Calculated properties

orthorhombic Cs2Po (Pnma, No. 62) by r2SCAN+rVV10 => net magnetic moment 0.00 μB per atom
cubic LiMg2Tl (Fm-3m, No. 225) by PBE => formation energy -0.11 eV per atom
orthorhombic FInO (Fddd, No. 70) by r2SCAN => net magnetic moment 0.00 μB per atom
cubic AuNa (Fd-3m, No. 227) by r2SCAN => volume 19.7 Å³ per atom
Ta2Os (I4/mcm) by r2SCAN => density 17.42 g/cm³, energy above competing phases 241 meV/atom, cohesive energy 8.15 eV/atom, states at Fermi level 0.80 per eV per atom
tetragonal AuCl3K (I4/mmm, No. 139) by HSEsol => net magnetic moment 0.00 μB per atom
tetragonal BiCdIO2 (I4mm, No. 107) by r2SCAN, static, by perturbation theory => powder's static d 6.95 pm/V, largest static d for like polarisations 14.44 pm/V
VO(PO4) (P4/nmm) by r2SCAN+rVV10 => shear modulus 49 GPa, Young's modulus 121 GPa
CsCuF4 (I4/mcm) by HSE06 => volume 20.9 Å³ per atom
rhombohedral N3Na3O (R-3m, No. 166) by r2SCANh => theoretical least direct gap 3.73 eV, density 2.16 g/cm³, energy above competing phases 53 meV/atom
UIr2Be2 (I4/mmm) by r2SCAN => formation energy -0.45 eV per atom
tetragonal TiZn (P4/mmm, No. 123) by r2SCAN+rVV10 => density 6.20 g/cm³, energy above competing phases -21 meV/atom, cohesive energy 3.56 eV/atom, states at Fermi level 0.47 per eV per atom